ZnIn$_{2}$SnO$_{6}$ (space group R3, no. 146) (+2.4% strain along [0001], no Poisson relaxation) was studied in r2SCAN0, where its calculated smallest direct gap equals 3.986 eV.

Within PBEsol, molybdenum diphosphide (MoP$_{2}$) (space group C2/m, no. 12) is found to have an elastic Debye temperature of 617.6 K.

Within rev-vdW-DF2, Hf$_{2}$TiTe$_{6}$ (space group P$\bar{3}$m1, no. 164) is found to have a volume of 29.8 Å³/atom.

KRhF$_{6}$ (space group R$\bar{3}$, no. 148) was studied in SevenNet-0 (machine-learned potential), where its volume equals 15.7 Å³/atom.

Within mBEEF, LaAgO (space group P4/nmm, no. 129) is found to have a volume of 21.5 Å³/atom.

Within PBEsol, copper thiophosphate (Cu$_{3}$PS$_{4}$) (space group P$\bar{4}$3m, no. 215) is found to have a lowest optical phonon at the zone centre (negative if imaginary) of 73.87 cm⁻¹.

Mg$_{2}$CdS$_{3}$ (space group Cc, no. 9) was studied in r2SCAN+D3(BJ), where its volume equals 23.2 Å³/atom.

Within SCAN0, Al$_{2}$SbBi (space group P$\bar{4}$m2, no. 115) is found to have a calculated band gap of 1.83 eV.

Cd$_{2}$Mg$_{5}$O$_{7}$ (space group R3m, no. 160) was studied in PBEsol, where its mean electron mass equals 0.31 m_e.

Within r2SCAN+D3(BJ), ZrWS$_{4}$ (space group Cm, no. 8) is found to have a density of states within about 0.2 eV of the Fermi level of 0.446 states/eV per atom.

lanthanum nitride (LaN) (space group Fddd, no. 70) (same cell size and shape as LaO) was studied in r2SCAN, where its density of states within about 0.4 eV of the Fermi level equals 0.299 states/eV per atom.

Ga$_{2}$Al$_{5}$Sb$_{7}$ (space group R3m, no. 160) was studied in PBEsol (remark: doubtful), where its mean electronic relative permittivity equals 13.64, its mean lattice thermal conductivity at 300 K equals 27.17 W/(m K), its lattice thermal conductivity across the c axis at 300 K equals 29.48 W/(m K), its lattice thermal conductivity along the c axis at 300 K equals 22.54 W/(m K), its mean lattice thermal conductivity at 300 K with a single isotope of each element equals 27.64 W/(m K) and its long-wavelength refractive index (mean over directions) equals 3.693.

Within r2SCAN, half-Heusler MgPtSb (space group F-43m) is found to have a density of states within about 0.2 eV of the Fermi level of 0.392 states/eV per atom, a mean Fermi velocity of 8.480 10⁵ m/s, a Drude plasma energy (mean over directions) of 6.269 eV and a resistivity times mean free path, ρλ (mean over directions) of 11.48 10⁻¹⁶ Ω m².

wurtzite SiGe (at 1.5 GPa) was studied in HSE06, where its calculated smallest direct gap equals 1.197 eV.

BeCd3Te3Se (space group R3m) was studied in PBEsol, where its mean electron mass equals 0.10 m_e.

Ga$_{2}$AlP$_{2}$As (space group Imm2, no. 44) was studied in DD-RSH-CAM, where its calculated smallest direct gap equals 2.471 eV.

Within LDA, ZrTaAl (space group Imma, no. 74) is found to have a volume of 18.4 Å³/atom.

Within PBEsol, CsInW2O8 (space group P-3m1) is found to have a bulk modulus of 27 GPa.

Within PBEsol, Ga$_{4}$P$_{3}$Sb (space group I$\bar{4}$2m, no. 121) is found to have a volume of 22.0 Å³/atom.

Within HSEsol, CaCo$_{2}$Si$_{2}$ (space group I4/mmm, no. 139) (same cell size and shape as CaAg$_{2}$Si$_{2}$) is found to have a calculated band gap of 0.00 eV.

Sn$_{3}$Si$_{2}$C$_{3}$ (space group Fmm2, no. 42) was studied in vdW-DF2, where its calculated band gap equals 0.00 eV.

Ti$_{2}$Pt$_{2}$GeSi (space group R3m, no. 160) was studied in HSE06, where its volume equals 17.0 Å³/atom.

NbW (space group Cmm2, no. 35) was studied in HLE17, where its density of states within about 0.2 eV of the Fermi level equals 0.649 states/eV per atom.

Within LDA, zirconium monotelluride (ZrTe) (space group P4/nmm, no. 129) (-2.4% biaxial strain parallel to (001)) is found to have a mean in-plane stress, positive in tension of -5.868 GPa.

Within WC, In$_{4}$P$_{2}$AsSb (space group P3m1, no. 156) (ε$_{biax}$ = -3% in the (0001) plane, all other strains zero) is found to have an energy relative to the unstrained cell of 24.88 meV/atom and a mean in-plane stress, positive in tension of -4.661 GPa.

Sc$_{3}$Bi$_{2}$S (space group Immm, no. 71) was studied in HSE06, where its lowest optical phonon at the zone centre (negative if imaginary) equals 45.28 cm⁻¹.

Within r2SCAN, MnCo$_{4}$Pd (space group P2/m, no. 10) is found to have an energy of formation of -0.03 eV/atom.

Within PET-OMat-S (machine-learned potential), Ga3AsBi2 (space group Cmc21) is found to have an energy of formation of -0.05 eV/atom.

Within PBEsol, ScInAu$_{2}$O$_{6}$ (space group P2/m, no. 10) is found to have a bulk modulus of 149 GPa.

Within PBEsol, Sn$_{5}$Ge$_{2}$Si$_{3}$ (space group R3m, no. 160) is found to have an energy of formation of 0.16 eV/atom.

ZrMn$_{2}$ (space group I4/mmm, no. 139) (same cell size and shape as VMn$_{2}$) was studied in SCAN, where its density of states within about 0.2 eV of the Fermi level equals 0.816 states/eV per atom and its mean Fermi velocity equals 3.377 10⁵ m/s.

Within SCAN, ZrIrAgIn (space group F$\bar{4}$3m, no. 216) (same cell size and shape as ZrIrCuIn) is found to have a density of states within about 0.2 eV of the Fermi level of 0.632 states/eV per atom and a mean Fermi velocity of 4.147 10⁵ m/s.